According to PBE, a two-dimensional crystal of Re1 Se1 Te1 has a WF of 4.04 eV.